Calculated properties

crystal & space group & case & method & remark & result \\
\hline
Li$_2$ZnI$_4$ & No. 227 & - & r²SCAN+rVV10 & - & highest Γ-point phonon frequency without LO–TO splitting 295 1/cm; phonon frequency ω of the strongest Raman-active mode with 120 < ω < 400 cm⁻¹ 132 1/cm; absolute Raman efficiency of the dominant line in the 120–400 cm⁻¹ window 496.1 10⁻⁹ per cm and steradian; fraction of the full spectrum's integrated Raman intensity due to the strongest line from 120 to 400 cm⁻¹ 53 %; total Raman scattering efficiency in the 120–400 cm⁻¹ range (excluding LO modes) 514.2 10⁻⁹ per cm and steradian \\
Ca$_4$Tm$_2$Pb$_2$CO & No. 123 & (100) facet & r²SCAN & - & surface energy per unit area 1.11 J/m^2 \\
CaAgBiTe$_3$ & No. 160 & - & r²SCAN+rVV10 & - & shear modulus 14 GPa; Young's modulus E 38 GPa \\
Y$_2$BiSe$_4$ & No. 74 & (010) facet & r²SCAN & - & surface energy per unit area 0.32 J/m^2 \\
Ca$_{12}$Se$_3$F$_{20}$ & No. 12 & - & r²SCAN & - & magnetic moment 0.00 μB per atom \\
Dy$_3$NiAl$_3$Si$_2$ & No. 189 & - & r²SCAN+rVV10 & - & ΔH$_f$ -0.79 eV per atom \\
ZnBe$_3$Te$_4$ & No. 31 & - & r²SCAN & - & magnetic moment 0.00 μB per atom \\
La$_3$Au$_3$Bi$_3$As & No. 161 & temperature: 300 & derived from AMSET without the carriers' screening of phonons (r²SCAN's bands fitted to HSE06's, with spin-orbit coupling), and from the phonons' Boltzmann equation (r²SCAN) & - & peak p-type ZT at 900 K with the lattice thermal conductivity scaled from 300 K 2.53 \\
ordered Zr$_{0.5}$Ti$_{0.5}$Cl & No. 160 & - & HSE & without spin-orbit coupling & theoretical band gap 0.00 eV \\
ZrTaNbON$_4$ & No. 36 & - & SCAN & - & calculated density 6.87 g/cm3 \\
Tl$_2$HgS$_4$ & No. 82 & wavelength: 940, thickness: 800, diameter: 10, bias: 2.8, gap: HSE06, bands: hse06, shift: -0.25 & AMSET (on HSE06's bands) & with an input set by hand & μ$_e$ in the photodiode 234.7 cm²/Vs; mobility μ$_p$ of holes in the photodiode material 20.8 cm²/Vs \\
DyTaN$_2$ & No. 62 & - & r²SCAN & - & shear modulus 155 GPa; Young's modulus E 382 GPa \\
HfTi$_3$Ir$_4$SnSb$_3$ & No. 215 & - & r²SCAN & - & theoretical band gap 0.00 eV \\
HgGa$_2$Te$_2$ & No. 166 & - & r²SCAN+D4 & - & magnetic moment 0.00 μB per atom \\
VWFeCoSi$_2$ & No. 26 & - & GGA-PBEsol & - & ΔH$_f$ -0.53 eV per atom \\
MgIr8Al7 & P4/mmm & - & r²SCAN & - & K$_0$ 239 GPa \\
spinel ZnGa$_2$O$_4$ & - & wavelength: 266, thickness: 1200, diameter: 40, bias: 3, gap: HSE06, bands: semilocal & AMSET (on r²SCAN's bands) & - & μ$_e$ in the photodiode 331.5 cm²/Vs; mobility μ$_p$ of holes in the photodiode material 19.1 cm²/Vs \\
Sc$_4$As$_3$Se & No. 221 & - & Meep, on r²SCAN & - & WGP ER (λ = 365 nm) 27.5 dB; wire grid polarizer transmission (365 nm) 66 % \\
CsTl$_3$Mn$_2$Sn$_2$Te$_8$ & No. 16 & - & HSE & - & theoretical band gap 1.50 eV \\
Sc3BN & P3m1 & - & r²SCAN & - & K$_0$ 103 GPa \\
ordered GaGe$_{0.75}$Si$_{0.25}$O$_2$N & No. 3 & - & r²SCAN & - & calculated density 5.81 g/cm3; formation energy with respect to competing phases 127 meV/atom; cohesive energy per atom 4.90 eV per atom \\
ordered Zr$_{0.75}$Ti$_{0.25}$N & No. 164 & (10$\bar{1}$0) facet & r²SCAN & - & workfunction 3.23 eV \\
BaFe$_2$Sb$_2$ & No. 139 & (001) facet & r²SCAN & - & surface energy per unit area 0.54 J/m^2 \\
Bi$_8$Te$_9$ & No. 166 & - & r²SCAN+rVV10 & - & magnetic moment 0.00 μB per atom \\